First-principles data

Within r2SCAN+rVV10, trimethylgallium adsorbed on a full inhibitor layer of butanethiol (bound by BuSH + OH* → C4H9S* + H2O; 3.3 per nm²) on amorphous HfO₂ with 6.7 OH per 100 Å² of surface (1.19 nm² periodic slab model) (remark: one patch of a glass that a learned potential made) is found to have a shortest distance from the molecule's Ga to an inhibitor's S of 2.52 Å, a precursor Ga height relative to the top of the undisturbed layer (highest heavy atom) of -1.4 Å and a net molecular charge in the adsorbed state (Bader partitioning) of -0.11 e.